DFT results

With r²SCAN, we obtain for Al2TeO6 [No. 162] an energy of formation of -2.29 eV/atom.

Calculations on GaSnO(BO3) [No. 62] (gap: G0W0) with the Bethe-Salpeter equation (on r2SCAN's bands, from G0W0's gap) yield a computed photon energy of the first bright exciton (counted from G0W0's gap) of 4.45 eV.

Calculations on Na4SnSb3 [No. 25] with GGA-PBE yield an energy of formation of -0.30 eV/atom.

Calculations on ThRhP [No. 187] with r²SCAN yield a volume of 19.7 Å³/atom.

With r2SCAN+rVV10, we obtain for CsHgTeF [No. 36] an energy of formation of -1.46 eV/atom.

Calculations on SnF2 (stannous fluoride) [No. 129] with r²SCAN yield a net moment of 0.00 μB/atom.

With r2SCAN+D4, we obtain for As5Te7I [No. 8] an energy of formation of 0.00 eV/atom.

Calculations on Ag2MgI4 [I-42m] with r²SCAN yield an electronic permittivity by r2SCAN of 4.08.